DFT results

Q: What does PBE+D3(BJ) give for a 2D sheet of Sn2Ge2Se3S5?
A: The hole effective mass (harmonic mean over directions) is 0.356 m₀.

Q: What does r²SCAN give for the (010) surface of AgTlTe in Pnma (9.9 Å film) (remark: doubtful: the cells may differ in a second way, such as a distortion that only some of them made, so their differences needn't come from the stated change)?
A: The ionization potential is 4.90 eV.

Q: What does r²SCAN give for a neutral Vac_Al center (site 3 of 3) in Al2O3 in R-3, No. 148 (supercell size: 40 atoms, chemical potential limit: Al-rich)?
A: The E_f is 11.80 eV.

Q: What does HSE06+D3(BJ) give for a Zn_Al center (site 2 of 4) in Al4Te2SeS in P3m1, No. 156 (substitution level 1/16) (remark: doubtful)?
A: The total magnetization of the cell is 0.500 μ_B and the largest atomic spin magnetic moment is 0.040 μ_B.

Task: estimate the GGA-PBEsol result for the (110) surface plane of thortveitite (Sc2Si2O7) (slab thickness = 5.1 Å).
Answer: ionization potential 6.99 eV

Task: estimate the r²SCAN+rVV10 result for Nb2WMoSe8 in Pmm2, No. 25.
Answer: density of states within about 0.4 eV of the Fermi energy 0.396 states/eV per atom

Q: What does PET-OMAD-S (machine-learned potential) give for ordered K0.5Na2.5Sb in P3m1, No. 156?
A: The G_VRH is 11.04 GPa, the VRH-averaged elastic modulus E is 27.44 GPa, the Γ-point frequency of the computational cell's topmost phonon branch is 183.4 cm⁻¹, the excess enthalpy over a mechanical mixture of P63/mmc Na3Sb and P63/mmc K3Sb is 4.101 meV/atom, the VRH Poisson's ratio is 0.242 and the longitudinal sound speed in the polycrystalline material is 3.487 km s⁻¹.

Task: estimate the GGA-PBEsol result for Al5InGa2N6As2 in Imm2, No. 44.
Answer: ρ_calc 4.688 g/cm³, mean NN distance 2.001 angstrom, unit-cell parameter a 6.659 angstrom, unit-cell edge length b 6.954 angstrom, cell length c 9.533 angstrom and average nearest-neighbor distance around In (CN = 3) 2.226 angstrom

Q: What does GGA-PBE give for a neutral H interstitial in InGaN2 in P3m1 (under -1% of biaxial strain in the (0001) plane (on the ordered crystal's own axes), 36-atom cell)?
A: The maximum atomic displacement in the host lattice is 0.597 angstrom.

Q: What does GGA-PBE give for K2Pt4Se3S3 in Cm, No. 8?
A: The unit-cell parameter a is 12.73 angstrom, the unit-cell edge length b is 7.340 angstrom, the cell length c is 7.766 angstrom, the ρ_calc is 6.519 g/cm³, the mean NN distance is 2.549 angstrom and the interaxial angle β in the conventional cell is 123.2 deg.

Task: estimate the WC result for Sn substituting for Ta in Ba2LaTaO6 in R-3 (1 in 4).
Answer: computed largest gap near EF 3.640 eV and computed HOMO-LUMO gap 0.000 eV

Task: estimate the DFT-LDA result for the (11-20) surface plane of Hg3Zn2Se2Te3 in R3m, No. 160 (slab thickness = 4.5 Å).
Answer: ionization potential 5.59 eV

Task: estimate the DFT-LDA result for HfTiN2 in P4/mmm.
Answer: E_f -2.17 eV atom⁻¹

When bulk CdO (rocksalt, Fm-3m) is measured, the smallest direct gap is 2.3 eV (optical band gap).
Task: estimate the DFT-LDA result for the (11-20) surface plane of wurtzite CdO (slab thickness = 5.5 Å).
Answer: computed Eg^dir 0.871 eV

Q: What does PET-OMat-S (machine-learned potential) give for Cd2Zn3S3Se2 in R3m, No. 160?
A: The lowest optical phonon frequency at Γ (imaginary shown as negative) is 34.53 cm⁻¹.

Task: estimate the rigid-ion Morse (force field) result for Ti3GeO8 in C2/m, No. 12.
Answer: V/N 10.2 Å^3/atom